First-principles data

formula; system; theory; remark; result
HfF4 adsorbed on amorphous SiO2 with 4.1 OH per nm²; coverage 0.69 per nm², intact; ωB97M-V//r2SCAN+rVV10; "the same calculation in r2SCAN+rVV10 missed its lab check; one small patch, and a learned potential made the glass; the surface is metastable, as it has a lower form"; E_ads (negative for stable adsorption) -1.63 eV
Pt(MeCp)Me3 adsorbed on fluorinated α-Al2O3(0001), with 15.3 bridging F per nm²; molecular adsorption, coverage 0.73 nm⁻²; rev-vdW-DF2//r2SCAN+rVV10; not checked against measurements; E_ads (negative for stable adsorption) -0.40 eV
AlEt3 adsorbed on bare W(110); coverage 0.88 per nm², intact; rev-vdW-DF2; "the same calculation in r2SCAN+rVV10 missed its lab check; counts from the monomer, though the vapour can be largely dimers; at best metastable, as a reacted form is lower in r2SCAN+rVV10"; E_ads (negative for stable adsorption) -2.30 eV
Al(C2H5)2(EtCp) adsorbed on Al/Ni-terminated NiAl(110); -; r2SCAN+rVV10//rev-vdW-DF2; "the same calculation in rev-vdW-DF2 missed its lab check; a bond is so stretched that an adsorbate may be little more than its pieces; some starts fell apart, so it may be short-lived"; "adsorption energy (negative values indicate binding) -1.70 eV; formation energy (reference species: Al(s), CH4(g), H2(g)) 9.24 eV"
Hf(NMe2)4 adsorbed on bare AlN(10-10); molecular adsorption, coverage 0.59 nm⁻²; RPBE-D3//r2SCAN+rVV10; "not checked against measurements; partly dissociated, with a bond stretched by over 18%"; E_ads (negative for stable adsorption) -5.20 eV
TiCl4 on (131)-oriented C54 TiSi2 with a mixed Si/Ti terminating layer (crystal axes chosen so that a < b < c); -; r2SCAN+rVV10//rev-vdW-DF2; the same calculation in rev-vdW-DF2 missed its lab check; "adsorption energy (negative values indicate binding) -3.49 eV; formation energy (reference species: Ti(s), HCl(g), H2(g)) -8.54 eV"
WF6 precursor or reactant on an unpassivated monoclinic HfO2(001) surface; molecular adsorption, coverage 0.95 nm⁻²; r2SCAN+rVV10; "not checked against measurements; the surface is metastable, as it has a lower form; at best metastable, as a reacted form is lower in r2SCAN+rVV10; a bond of the surface opens"; E_ads (negative for stable adsorption) -3.71 eV
Al(CH3)3 adsorbed on Al-terminated RuAl(100) precovered with 14.9 Al per nm²; 1.07 nm² cell; r2SCAN+rVV10//rev-vdW-DF2; "the same calculation in rev-vdW-DF2 missed its lab check on clean surfaces; an adsorbed state may be short-lived; the layer is metastable"; adsorption energy (negative values indicate binding) -0.63 eV